DFT results

compound; symmetry; functional; remark; energy of formation [eV per atom]; measured
Mg3Zn4S7; R3m; r2SCAN; -; -1.3; -
ScCuAg; I4mm; r2SCAN; -; -0.3; -
SrCa3S4; R-3m; LDA; -; -2.5; -
GeNb3C3Sn; R3m; PET-OMAD-S (machine-learned potential); -; 0.4; -
Rb2NaMgF6; Fm-3m; LAK; doubtful: it includes the strain energy of another functional's geometry; -3.0; -
YLuSi2O7; C2; r2SCAN+D3(BJ)-ATM; -; -3.5; -
Cd3S2Te; Cmc21; PBEsol+D3(BJ); doubtful: it includes the strain energy of another functional's geometry; -0.5; -
MgZn2WN4; I-42m; PET-MAD-S 1.6 (machine-learned potential); -; -0.7; -
In2B3AsBi4; R3m; LDA; -; 0.5; -
TaCu; Pnma; LDA; doubtful: it includes the strain energy of another functional's geometry; 0.2; -
KRb3Pd2H4; Amm2; rev-vdW-DF2; doubtful: it includes the strain energy of another functional's geometry; -0.3; -
ScPdF6; P-1; PBEsol; -; -2.5; -
AgCdAlTe3; Cm; HSE06; -; -0.5; -
Lu2Se3; C2/m; PBEsol; -; -1.8; -
BaAgZn2; R3m; PET-OMAD-S (machine-learned potential); -; -0.2; -
HfTi3N4; Pm-3m; r2SCAN+D3(BJ); -; -2.0; -
Ti2GaB6; R-3m; PBEsol; -; -0.5; -
SrCa2SnO; P4/mmm; MACE-MPA-0 (machine-learned potential); -; -1.6; -
Sr2ScAg3; P4/mmm; mBEEF; -; -0.3; -
CoPtNi2; P4/mmm; HSE06; doubtful: it relaxed to a cell whose proportions differ from the given one's by over 8%; -0.4; -
FeIrCu2; P4mm; HSE06; not the ground state; 0.1; -
TiSiC2; Pmn2_1; PBEsol; -; -0.1; -
NaInSi; P4/nmm; LDA; -; 0.0; -
SnSSe; P2_1/m; r2SCAN+rVV10; -; -0.5; -
Sc3Ni6ZnIn2; Immm; PBEsol; -; -0.5; -
La2Cu2I; P-6m2; MACE-MPA-0 (machine-learned potential); -; -0.7; -
Ag2CdSnSe4; I-42m; PET-MAD-S 1.6 (machine-learned potential); -; -0.4; Ag2CdSnSe4 (orthorhombic, Cmc21): formation enthalpy = -300.8 kJ/mol, or -0.3897 eV/atom (298 K, EMF)
MnFe3Al6; Amm2; AM05; doubtful: it includes the strain energy of another functional's geometry; -0.3; -
HfScCu; P4/mmm; PBEsol; -; -0.1; -
CsCaLaCl6; P312; WC; doubtful: it includes the strain energy of another functional's geometry; -2.4; -
ScAgCuMg; F-43m; vdW-DF-cx; doubtful: it includes the strain energy of another functional's geometry; -0.2; -
K2CdSiSe4; I-42m; PET-OMAD-S (machine-learned potential); -; -0.7; -